Simulation summary

[r2SCAN+rVV10] alpha-cristobalite SiO2 (101) surface carrying 4.9 × 10¹⁴ NH2/cm², band of the Hf-N stretch of N bonded to two C and Hf (mixed with the rock of CH3 bonded to C; rock of CH3 bonded to N; the higher in wavenumber of 2 such; 2 modes per cell) at the reacting site after the step N-H* + Hf(NEtMe)4 → N-Hf(NEtMe)3* + HNEtMe, 1.6 nm² per periodic cell (remark: not checked against measurements; one of several forms of this termination; the product may have lower forms): IR band intensity per simulation cell (electric field along the surface normal) = 6.6 km/mol
[r²SCAN] orthorhombic molybdenum hemicarbide in Pbcn, vacancy-mediated migration of silicon, replacing molybdenum, paired with a molybdenum vacancy, with a < c < b (remark: not checked against measurements): vacancy–solute binding energy, positive for attraction = 0.79 eV
[r2SCAN+rVV10] bare Si(100), with buckled dimers (p(2×2)), C atom (bonded to 3 H and N; one of 4 alike) of intact adsorbed Hf(NEtMe)4, coverage 0.42 per nm²: shortest C–H bond length = 1.09 angstrom, d_max(C–H) = 1.10 angstrom, C-N bond distance = 1.46 angstrom, height relative to the topmost heavy atom of the surface before adsorption = 4.7 angstrom
[DD-RSH-CAM] cubic AlIn3As4 in P-43m, niobium substituting for aluminum, atomically ordered alloy: shortest Nb–As separation, defect charge +2 = 2.48 angstrom, off-centre displacement of the Nb atom at charge +2 = 0.01 angstrom
[PBE0-D3(BJ)//ωB97X-D3(BJ)] gas-phase dissociative electron attachment e⁻ + Pd(OH)(hfac) → Pd(hfac) + OH⁻, hfac: hexafluoroacetylacetonato (remark: not checked against measurements): thermochemical threshold at 0 K = 0.71 eV
[rev-vdW-DF2] CCCH(O)O adsorbed on Ir(100): shortest C–Ir bond length between adsorbate and surface = 1.99 angstrom, shortest O–Ir bond length between adsorbate and surface = 2.14 angstrom, max. C-C bond length (adsorbate) = 1.53 angstrom, length of the C–H bond in the adsorbed state = 1.10 angstrom, length of the C–O bond in the adsorbed state = 1.43 angstrom
[HSE] zinc-blende carborundum, complex formed by a carbon antisite on the silicon site and nitrogen substituting for carbon, S = 1/2 defect in 3C, Q = 0, ~C_3v: spin population summed over all C atoms = 0.59 electrons, spin population summed over all N atoms = 0.02 electrons, spin population summed over all Si atoms = 0.40 electrons
[RPBE on rescaled rev-vdW-DF2 geometries] Al-terminated NiAl(100) surface with one Al atom at 5.7 Å depth replaced by Mo (remark: the same calculation in rev-vdW-DF2 missed its lab check on pure metals; the clean slab may be magnetic): substitutional energy of Mo at the Al site (μ_Mo and μ_Al from the pure solids) = 2.30 eV
[HSE] alpha-Al2O3 in R-3c, C on O's site next to Si on Al's site, in its lowest form at each charge (remark: not checked against measurements): (0/-) charge transition level above the VBM = 4.77 eV, shift per unit pressure of the (0/-1) defect level measured from the valence band edge, ET − EV = 13 meV/GPa, pressure coefficient of the depth of the (0/-1) charge transition level below the conduction band edge = 38 meV/GPa
[HSE06 on r2SCAN geometries] amorphous form of Ga2O3, O atom (bonded to 2 Ga; 2.90 Å from the defect) at an O vacancy with one H 2.3 Å away (charge -1; as H on metal; the missing O was bonded to 3 Ga; the metals nearest to the vacant site are Ga at 1.0 Å, Ga at 1.7 Å, Ga at 3.0 Å, Ga at 3.5 Å and Ga at 3.6 Å) (remark: such values missed their lab check; a learned potential made the glass; metals trap two of the electrons; includes a lasting rearrangement of the glass): ¹⁷O QCC (C_Q) = -5.22 MHz
[HSE06 on r2SCAN geometries] amorphous oxide of In and Ga in the atomic ratio 1:5, O atom (bonded to 3 Ga; 3.94 Å from the defect) at interstitial H (charge -1; as H on metal; nearest metals Ga at 1.6 Å, Ga at 2.9 Å, In at 3.4 Å, In at 3.4 Å and Ga at 3.5 Å) (remark: such values missed their lab check; a learned potential made the glass; usually not the lowest form at this charge): ¹⁷O QCC (C_Q) = 5.73 MHz
[r2SCAN+rVV10] a shorted capacitor of wurtzite Al0.67Sc0.33N (0001) between Pt(111) electrodes, 8 cation planes thick, ordered alloy with zigzag chains of the rarer cation, fcc Pt strained to fit the film, abrupt single-domain model, with Ga in place of all the outermost cations at its top interface, polarized toward the top interface, at the interface that the polarization points toward (remark: not checked against measurements): number of contacts per unit area between film Ga and electrode Pt atoms = 21.7 per nm², shortest contact distance between film Ga and electrode Pt atoms = 2.50 angstrom, average Ga(film)–Pt(electrode) bond length = 2.77 angstrom
[r2SCAN-D4/SMD//B3LYP-D4 with no outer waters] aqueous half-reaction [TiF(OH)4]⁻ + H2O + H⁺ + e⁻ → [TiF(OH)3(H2O)2]⁻ (remark: the same calculation in ωB97M-V/SMD missed its lab check; the method's mean absolute error on like measurements is 0.26 V): standard redox potential (vs. SHE) = -1.21 V
[ωB97M-V/SMD//B3LYP-D4 with 12 explicit outer waters] the aqueous equilibrium [Hf(OH)4(H2O)2] + C4H6O5 ⇌ [Hf(C4H3O5)(OH)(H2O)3] + 2 H2O, ligand, in any protonation state: L-malate (remark: not checked against measurements, and ωB97M-V/SMD's mean absolute error on binding constants is 2.5 log units): log Keq at 25 °C = 11.9, standard Gibbs free energy of reaction at 25 °C = -68.1 kJ/mol
[LAK on r2SCAN geometries] amorphous In-Zn oxide (In:Zn = 5:1), In atom (bonded to 5 O; 3.64 Å from the defect) at interstitial H (charge -1; as a hydroxyl; nearest metals Zn at 2.4 Å, In at 2.6 Å, In at 2.6 Å, In at 2.7 Å and In at 2.9 Å) (remark: such values missed their lab check, which had only other elements; a learned potential made the glass; metals trap two of the electrons, and in HSE06 such forms are almost never as stable as charge +1; includes a lasting rearrangement of the glass): ¹¹⁵In C_Q = 123 MHz
[r2SCAN with semicore states] amorphous oxide of In and Zn in the atomic ratio 1:5, Zn atom (bonded to 4 O at 1.94 to 2.21 Å), defect-free quenched configuration #4 (remark: such values missed their lab check; a learned potential made the glass; the sign means little, as η is near 1): ⁶⁷Zn quadrupolar coupling constant C_Q = 14.2 MHz
[r2SCAN+rVV10//rev-vdW-DF2] HCHO* → HCO* + H* on Rh(111) already carrying 9.9 × 10¹⁴ CO/cm², slab cell with a surface area of 1.01 nm² (remark: the same calculation in rev-vdW-DF2 missed its lab check on clean surfaces' barriers; the barrier may be too high, as the path starts above the reactants' lowest state; the slab's lower magnetic state isn't used): forward barrier Ea,fwd, referenced to the adsorbed reactant = 0.48 eV, reverse reaction barrier with respect to separately adsorbed products = 0.85 eV, transition-state energy relative to that on the clean surface, both referenced to the gas phase = 0.73 eV
[DD-r2SCAN] cubic diindium trioxide, carbon substituting for oxygen, spin-polarized, total moment 0 μB at charge state +6 and 1 μB at charge state +5 (remark: it has rearranged away from the named sites; one charge is never the lowest (negative U); an unsure charge correction; the host also self-traps holes; from an extrapolated curve; such barriers missed their lab check, and real ones can be far lower): activation barrier for capture of a hole at charge +5, Marcus model = 0.55 eV
[r²SCAN] single CuInP2S6-type layer of CuLaP2S6, paraelectric phase, fully relaxed (remark: not checked against measurements): energy difference ΔE vs. the polar structure = 290.21 meV per 10-atom cell
[PBEsol (partly with r2SCAN force constants) + T-matrix] zinc-blende GaAs in F-43m, O on As's site, neutral, 1 unpaired electron, O relaxed off the site (remark: not checked against measurements; leaves out scattering by the defect's spin or reorientation; rough, as it relaxed to another structure than r2SCAN's; that move may be an artifact of one k-point): first (lowest) phonon-scattering resonance frequency, from phase shifts, whether sharp or broad = 3.2 THz
[r2SCAN+rVV10] initially bare Mo(100), after adsorbing 15.2 H per nm², 0.79 nm² cell (remark: r2SCAN+rVV10's magnetism here may be an artefact): number of back bonds broken in the simulation cell = 0
[HSE06-D3(BJ)//r2SCAN+rVV10] clean Ge(001)-(2×1), neutral N atom on Ge's site, in-plane supercell area 1.28 nm² (remark: r2SCAN+rVV10 missed its lab check; includes a rearrangement of the surface): ΔE_seg (L9 → L3, trough site between dimer rows), <0 favourable = 0.00 eV
[PBEsol ΔSCF on r2SCAN+rVV10 geometries] pristine CoSi2(111) terminated by a complete Si–Co–Si triple layer, Cl atom (bonded to Mo) of intact adsorbed MoOCl4, adsorbed at an areal density of 0.91/nm² (remark: not checked against measurements; partly dissociated, with a bond stretched by over 18%; at best metastable, as a reacted form is lower; a charge-transfer final state, so the main line may lie higher): ΔBE(Cl 2p3/2) vs. Cl bonded to Mo in MoOCl4(g) (adsorbate-free surface work function Φ added) = -2.88 eV
[HSE] wurtzite gallium mononitride, complex formed by aluminum substituting for gallium and manganese substituting for gallium, charge -1, spin 5/2, about C1 symmetry, nucleus: Ga with 4 N at 1.90 to 1.96 Å, 3.2 Å from the atom with the most spin: CQ(⁶⁹Ga) = -12.9 MHz, nuclear quadrupole coupling asymmetry η = 0.23, ∫(ρ↑ − ρ↓) dV over the atom's Voronoi cell = 0.009 electrons, spin-up minus spin-down s occupation in the atom's PAW sphere = 0.002 electrons, site-projected net spin of p character (PAW sphere) = 0.003 electrons, d-orbital spin population in the atom's PAW sphere = 0.003 electrons
[HSE] h-boron nitride in P6_3/mmc, arsenic in an interstitial position, μi = μi(pure element) for every species (remark: a lower state may be missing; not checked against measurements): formation energy (charge -3, Fermi level at VBM) = 18.61 eV
[DFT-LDA] bilayer of GaSe-type GaInS2 (S-In-Ga-S from the bottom) on GaSe midway between AbbA BccB and AbbA CaaC stacking, stacking written from the bottom layer up, anion sites capitalized, lattice mismatch fully accommodated by strain (remark: not checked against measurements): total energy minus that of the AbbA BccB stacking sequence = 13.55 meV per unit cell, interlayer distance between facing atomic planes = 3.113 angstrom, dipole potential step (upper vacuum relative to lower vacuum) = 279.9 mV
[HSE] N on the Si site near the interface of SiO2 on Si(001), depth 1.5 Å in Si (interface 2), 2 O + 2 Si coordination (remark: one site in one model; a nearby site is lower; a lower state of another sort isn't counted; includes a wider rearrangement of the stack; its rebonding leaves an atom further out short of a bond; this method missed its lab check): thermodynamic charge-state transition energy (0/-1) from the top of the silicon valence band = 0.38 eV, energy from the 0/-1 defect level up to the conduction band minimum of silicon = 0.74 eV, 0/-1 CTL referenced to the VBM of amorphous SiO2 = 4.24 eV, energy from the 0/-1 transition level up to the amorphous SiO2 CBM = 3.23 eV
[harmonic transition-state theory on rev-vdW-DF2] reaction CH3C(CH2)CH2* → tmm* + H* on Hf/N-terminated HfN(100), tmm: trimethylenemethane (remark: this method missed its lab check on barriers): lg(k_fwd/s⁻¹) at 200 °C = 0.8, lg(k_fwd/s⁻¹) at 300 °C = 2.9, lg(k_fwd/s⁻¹) at 400 °C = 4.4, log10 of the reverse rate coefficient in s⁻¹ per surface site at 300 °C, for unit coverages of the reacting species = 1.0
[LC-ωPBE-D3(BJ)/SMD//B3LYP-D4] Si-O bond-breaking step in PSG wet etching by water alone (cluster model SiF3-OPO(OH)2), microsolvated by 3 additional waters, in pure water, associative channel (remark: this method missed its lab check): relative Gibbs energy of the adduct INT2 (25 °C, separated reactants as zero) = -48.5 kJ/mol
[r²SCAN] P on Ge's site with added H near the interface of GeO2 on Ge(001), 3.6 Å into the Ge from interface 1 (remark: one site in one model; the passivant doesn't stay bonded at the defect; not checked against measurements): binding energy Eb referenced to an isolated H atom, positive for a bound state, with the defect charge unchanged at -1 = 1.28 eV
[ωB97X-D3(BJ)] gaseous SiH2IN(C(CH3)(NCH(CH3)2))(CH(CH3)2): dipole moment μ = 7.72 D
[RPBE] Ti substituting for Co at the coincidence interface of Si-terminated CoSi2(111) with Ti(0001), solute coverage 1 atom per 0.86 nm², 7:12 coincidence cell, 10.9° rotation, Ti strained -2.2% and -2.2% (remark: not checked against measurements; an idealized interface, with no sites tried inside the Ti; the partner has distorted; holds only for this coverage, and its sign changes in a wider cell; the interface was relaxed in a higher electronic state; the solute relaxes over 1 Å off that site): segregation energy from its most stable form, off the lattice sites beside an empty Co site, in bulk CoSi2 (negative if bound) (most stable site) = -0.02 eV